Q: What does r2SCAN give for Ir3Zn4 in P63/m?
A: The interband ε2 (0.5 eV) is 80, the interband ε2 (0.75 eV) is 51, the interband ε2 (1 eV) is 36, the interband ε2 (1.25 eV) is 34, the interband ε2 (1.5 eV) is 29 and the interband ε2 (2 eV) is 29.

Q: What does r2SCAN give for YZrPd4Al2 in P-6m2?
A: The interband ε2 (3 eV) is 13 and the interband ε2 (5 eV) is 8.6.

Task: estimate the r²SCAN+rVV10 result for Y5Ni2Te2 in Cmcm.
Answer: interband ε2 (0.5 eV) 54, interband ε2 (0.75 eV) 29, interband ε2 (1 eV) 26, interband ε2 (1.25 eV) 19, interband ε2 (1.5 eV) 16 and interband ε2 (2 eV) 11

Task: estimate the r2SCAN result for CuAu2Zn in P4/mmm.
Answer: interband ε2 (0.5 eV) 48, interband ε2 (0.75 eV) 21, interband ε2 (1 eV) 7.6, interband ε2 (1.25 eV) 3.6, interband ε2 (1.5 eV) 2.2 and interband ε2 (2 eV) 2.0

Task: estimate the r2SCAN result for CaRu2Ge2 in Fddd.
Answer: interband ε2 (3 eV) 12 and interband ε2 (5 eV) 7.2

Q: What does r²SCAN+rVV10 give for CaLaSe2 in I41/amd?
A: The interband ε2 (3 eV) is 0.72 and the interband ε2 (5 eV) is 8.3.

Q: What does r2SCAN give for Ra2YbB6O12 in R-3?
A: The interband ε2 (3 eV) is 0.30 and the interband ε2 (5 eV) is 0.07.

Task: estimate the r2SCAN result for La3Ag2Au9 in Immm.
Answer: interband ε2 (0.5 eV) 83, interband ε2 (0.75 eV) 56, interband ε2 (1 eV) 36, interband ε2 (1.25 eV) 28, interband ε2 (1.5 eV) 21 and interband ε2 (2 eV) 12